When the (110) surface of TiNbO4 [I41md] (9.4 Å film) is calculated with DFT (PBEsol), the surface energy is 0.83 J/m².

When a (110)-oriented surface of orthorhombic Rh2ZnB [Cmcm] (slab thickness = 13.9 Å) is calculated with r2SCAN meta-GGA, the density of states within about 0.2 eV of the Fermi level is 0.362 states/eV per atom.

When a (11-20)-oriented surface of rhombohedral FePd3 [R-3m] (slab thickness = 6.8 Å) is calculated with r²SCAN+rVV10, the density of states within about 0.2 eV of the Fermi level is 0.796 states/eV per atom, the spin polarisation near the Fermi level is -43.30 % and the largest spin moment on one atom is 3.457 μB.

We ran r2SCAN meta-GGA on a (11-20)-oriented surface of rhombohedral ordered CdSe0.75Te0.25 [R3m] (slab thickness = 6.6 Å) and found that its ionization energy is 5.76 eV.

We ran DFT (PBEsol) on a (100)-oriented surface of triclinic BaI4 [P-1] (slab thickness = 11.5 Å) and found that its electron affinity is 4.33 eV.

We ran GFN1-xTB (tight binding) on tetragonal SiGe4C3 [I-42m] and found that its bulk modulus is 124 GPa.

When Ag incorporated on the Si sublattice (site 1 of 2) in 4H-carborundum [P63mc] (2.78% Ag substitution) is calculated with r2SCAN meta-GGA, the lattice constant a is 3.088 Å, the lattice constant c is 10.12 Å, the mean distance from the doped site to its 4 nearest neighbours is 2.140 Å and the change in volume per atom is 1.171 %.

When monoclinic VNbO4 [C2/c] is calculated with r2SCAN meta-GGA, the formation energy is -2.74 eV per atom.